Calculated properties

harmonic transition-state theory on optB88-vdW//rev-vdW-DF2 gives CH<sub>2</sub>CHCHCH* dissociation to CH<sub>2</sub>CHCCH* + H* at the (100) surface of rhodium (remark: the same calculation in rev-vdW-DF2 missed its lab check on barriers) a log10 of the forward rate constant in s⁻¹ (200 °C) of 10.4, a log10 of the forward rate constant in s⁻¹ (300 °C) of 10.9, a log10 of the forward rate constant in s⁻¹ (400 °C) of 11.2 and a log10 of the backward rate constant in s⁻¹ (300 °C, per site at unit coverages) of 7.1.

harmonic transition-state theory on optB88-vdW//rev-vdW-DF2 predicts that the reaction IrCp(CO)2* + O* → IrCp(CO)* + CO2* on Ir(111) precovered with 7.4 O per nm² (1.61 nm² cell) (remark: the same calculation in rev-vdW-DF2 missed its lab check on clean surfaces' barriers; the barrier may be far too high, as the path may not begin at the reactant's lowest pose; may be too fast, as any rise to the separated fragments isn't counted) has a log10 of the forward rate constant in s⁻¹ (200 °C, per site at unit coverages) of 1.7, a log10 of the forward rate constant in s⁻¹ (300 °C, per site at unit coverages) of 3.7 and a log10 of the forward rate constant in s⁻¹ (400 °C, per site at unit coverages) of 5.1.

harmonic transition-state theory on r²SCAN+rVV10//rev-vdW-DF2 gives the reaction Ru(C2H5)Cp(CO)2* → Ru(C2H4)Cp(CO)2* + H* on Ru(0001) precovered with 10.1 O per nm² (1.59 nm² cell) (remark: the same calculation in rev-vdW-DF2 missed its lab check on clean surfaces' barriers; may be too fast, as any rise to the separated fragments isn't counted) a log10 of the forward rate constant in s⁻¹ (200 °C) of 2.9, a log10 of the forward rate constant in s⁻¹ (300 °C) of 5.0 and a log10 of the forward rate constant in s⁻¹ (400 °C) of 6.5.

harmonic transition-state theory on r²SCAN+rVV10//rev-vdW-DF2 predicts that the reaction HCOOH* → CHOH* + O* on Mo(321) precovered with 1.2 PhEt per nm² (1.67 nm² cell, PhEt: ethylbenzene) (remark: the same calculation in rev-vdW-DF2 missed its lab check on clean surfaces' barriers) has a log10 of the forward rate constant in s⁻¹ (200 °C) of 7.6, a log10 of the forward rate constant in s⁻¹ (300 °C) of 8.6, a log10 of the forward rate constant in s⁻¹ (400 °C) of 9.3 and a log10 of the backward rate constant in s⁻¹ (300 °C, per site at unit coverages) of -2.4.